Calculated properties

Compound; Symmetry; Case; Functional; Result
strontium tungsten oxide (SrWO₄); C2/c; Bi-for-W substitution (Bi_W), 1 in every 4 substituted; DFT (r2SCAN); "lattice constant a 7.746 Å; lattice constant b 11.79 Å; lattice constant c 5.464 Å; mean distance from the doped site to its 4 nearest neighbours 2.004 Å; change in volume per atom 1.127 %"
chalcopyrite CdSiP₂; -; Cr-for-Cd substitution (Cr_Cd), 1 in every 10 substituted; DFT (r2SCAN); "lattice constant a 5.699 Å; lattice constant c 10.37 Å; mean distance from the doped site to its 4 nearest neighbours 2.445 Å; change in volume per atom -0.932 %"
Ga₂SiTe; I4̄2d; -; DFT (r2SCAN); "lattice constant a 5.914 Å; lattice constant c 11.81 Å"
Ti-Ir-Rh-In compound Ti₃IrRhIn₃; P3; Co-for-Rh substitution (Co_Rh), 1 in every 6 substituted; DFT (r2SCAN); "lattice constant a 7.293 Å; lattice constant c 3.045 Å; mean distance from the doped site to its 11 nearest neighbours 2.747 Å; change in volume per atom -0.526 %"